Computed values

1. Ga₂TeSe₂ in I4₁md, tetragonal, start: r²SCAN: GW (G0W0 from r2SCAN) calculated band-gap energy 3.08 eV